Calculated properties

AgCu2AsTe4 (space group Pmn21) was studied in MACE-MPA-0 (machine-learned potential), where its ΔEf equals -0.05 eV/atom.
Within PET-OMat-S (machine-learned potential), ordered Sr0.25Ca0.75S (space group P4/mmm) is found to have a ΔEf of -2.14 eV/atom.
Within PBEsol, ordered CuAlTe1.5Se0.5 (space group C2) is found to have a ΔEf of -0.36 eV/atom.
ordered Hf0.75Ti0.25RhBi (space group P-43m) was studied in AM05, where its ΔEf equals -0.60 eV/atom.
Cu6ZnGa (space group P-6m2) was studied in PET-MAD-S 1.6 (machine-learned potential), where its ΔEf equals -0.10 eV/atom.
Within PBEsol, ordered Ba0.5Sr0.5GaSn (space group P4mm) is found to have a ΔEf of -0.44 eV/atom.
ordered Mg0.25Cd0.75Te (space group Amm2) was studied in PBEsol, where its ΔEf equals -0.49 eV/atom.
Ti2InC (space group P63/mmc) was studied in HSE06, where its ΔEf equals -0.82 eV/atom.
PbGaAlSe4 (space group P4/nbm) was studied in optB88-vdW, where its ΔEf equals -0.74 eV/atom.
BiSbSTe2 (space group Cm) was studied in GAM (remark: doubtful: it includes the strain energy of another functional's geometry), where its ΔEf equals -0.07 eV/atom.
gallium mononitride was studied in vdW-DF3-opt2, where its ΔEf equals -0.61 eV/atom. Experiment gives it a formation enthalpy of -37.7 kcal/mol (N2 equilibrium pressure).
Within LDA, NbOClBr2 (space group C2) (remark: doubtful: it includes the strain energy of another functional's geometry) is found to have a ΔEf of -1.82 eV/atom.
LaYCu2O4 (space group P-3m1) (1 + 1 superlattice) was studied in SevenNet-l3i5 (machine-learned potential), where its ΔEf equals -2.33 eV/atom.
BaAg2Ga (space group R-3m) was studied in SCAN, where its ΔEf equals -0.30 eV/atom.
Within RPA@r²SCAN, AuRh3 (space group P-6m2) is found to have a ΔEf of 0.15 eV/atom.
La4Ga2O (space group I4/mmm) was studied in r2SCAN, where its ΔEf equals -1.24 eV/atom.